First-principles data

According to r2SCAN+rVV10, La4GeI5 (C2/m) has a formation energy of -1.54 eV/atom.
At the HSE06+D3 level, Pd2OBr2 (I41/amd) shows a magnetization M of 0.00 Bohr magnetons per atom.
According to r2SCAN+rVV10, Li3AgTe4 (Pnma) has a calculated density of 5.10 g/cm^3, an energy above the convex hull of competing phases of 43 meV/atom and a cohesive energy of the solid of 2.89 eV/atom.
According to vdW-DF3-opt2, La2GeI2 (R-3m) has a calculated density of 5.47 g/cm^3 and an energy above the convex hull of competing phases of -8 meV/atom.